one N atom replacing one O atom in amorphous In-Ga-Zn oxide (In:Ga:Zn atomic ratio 1:2:1), charge -1, as a nitride ion, with N bonded to Ga at 1.82 Å, Ga at 1.85 Å, Ga at 1.87 Å by DFT (r2SCAN) (remark: a learned potential made the glass) → highest harmonic wavenumber of the defect's atoms, with the host held 795 cm-1, Bader charge of that N -1.63 e
F on O's site in amorphous InGaZnO4 (cooled at 270 K/ps), charge -1, as a fluoride ion, with two electrons trapped near it, with F bonded to Ga at 2.05 Å, Ga at 2.09 Å, Zn at 2.21 Å by DFT (r2SCAN) (remark: a learned potential made the glass; the ion has left its site, so it's more like an interstitial near a neutral vacancy) → highest harmonic wavenumber of the defect's atoms, with the host held 346 cm-1, Bader charge of that F -0.81 e
N on O's site in amorphous In-Ga-Zn oxide (In:Ga:Zn = 3:1:2), charge -1, as a nitride ion, with N bonded to Ga at 1.89 Å, Zn at 1.92 Å, Zn at 1.98 Å, In at 2.16 Å by DFT (r2SCAN) (remark: a learned potential made the glass) → highest harmonic wavenumber of the defect's atoms, with the host held 650 cm-1, Bader charge of that N -1.51 e
F on O's site in amorphous In-Ga-Zn oxide (In:Ga:Zn = 1:4:1), charge -1, as a fluoride ion, with two electrons trapped near it, with F bonded to Ga at 1.92 Å, Ga at 2.01 Å by DFT (r2SCAN) (remark: a learned potential made the glass; in a larger cell the conduction band may take its electrons) → highest harmonic wavenumber of the defect's atoms, with the host held 432 cm-1, Bader charge of that F -0.81 e
Cl interstitial in amorphous In-Ga-O (In:Ga = 1:5), charge -1, as a chloride ion, with Cl bonded to Ga at 2.38 Å, Ga at 2.56 Å by DFT (r2SCAN) (remark: a learned potential made the glass) → highest harmonic wavenumber of the defect's atoms, with the host held 272 cm-1, Bader charge of that Cl -0.66 e
substitutional nitrogen impurity (N_O) in an amorphous oxide of In and Ga in the atomic ratio 2:1, charge -1, as a nitride ion, with N bonded to Ga at 1.85 Å, In at 2.12 Å, In at 2.22 Å, In at 2.32 Å by DFT (r2SCAN) (remark: a learned potential made the glass) → highest harmonic wavenumber of the defect's atoms, with the host held 724 cm-1, Bader charge of that N -1.54 e
one Cl atom replacing one O atom in amorphous In-Ga-Zn oxide (In:Ga:Zn atomic ratio 3:2:1), charge -1, as a chloride ion, with two electrons trapped near it, with Cl bonded to Zn at 2.51 Å, Ga at 2.51 Å by DFT (r2SCAN) (remark: a learned potential made the glass; the ion has left its site, so it's more like an interstitial near a neutral vacancy; in a larger cell the conduction band may take its electrons) → highest harmonic wavenumber of the defect's atoms, with the host held 253 cm-1, Bader charge of that Cl -0.70 e
F on O's site in amorphous In-Ga-Zn oxide (In:Ga:Zn = 4:2:3), charge -1, as a fluoride ion, with two electrons trapped near it, with F bonded to Zn at 2.15 Å, In at 2.20 Å, Zn at 2.26 Å by DFT (r2SCAN) (remark: a learned potential made the glass; in a larger cell the conduction band may take its electrons) → highest harmonic wavenumber of the defect's atoms, with the host held 318 cm-1, Bader charge of that F -0.81 e
substitutional fluorine impurity (F_O) in an amorphous oxide of Ga and Zn in the atomic ratio 1:2, charge +1, as a fluoride ion, with F bonded to Ga at 1.99 Å, Zn at 2.06 Å, Zn at 2.18 Å by DFT (r2SCAN) (remark: a learned potential made the glass) → highest harmonic wavenumber of the defect's atoms, with the host held 396 cm-1, Bader charge of that F -0.80 e
fluorine substituting for oxygen in amorphous In2O3, charge -1, as a fluoride ion, with two electrons trapped near it, with F bonded to In at 2.22 Å, In at 2.35 Å, In at 2.39 Å, In at 2.58 Å by DFT (r2SCAN) (remark: a learned potential made the glass; the ion has left its site, so it's more like an interstitial near a neutral vacancy; in a larger cell the conduction band may take its electrons) → highest harmonic wavenumber of the defect's atoms, with the host held 312 cm-1, Bader charge of that F -0.81 e
F on O's site in amorphous Ga2O3, charge +1, as a fluoride ion, with F bonded to Ga at 1.97 Å, Ga at 1.99 Å, Ga at 2.18 Å by DFT (r2SCAN) (remark: a learned potential made the glass) → highest harmonic wavenumber of the defect's atoms, with the host held 413 cm-1, Bader charge of that F -0.79 e
one Cl atom replacing one O atom in amorphous In-Ga-Zn oxide (In:Ga:Zn atomic ratio 4:1:1), charge +1, as a chloride ion, with Cl bonded to In at 2.49 Å, In at 2.53 Å, In at 2.57 Å by DFT (r2SCAN) (remark: a learned potential made the glass) → highest harmonic wavenumber of the defect's atoms, with the host held 311 cm-1, Bader charge of that Cl -0.62 e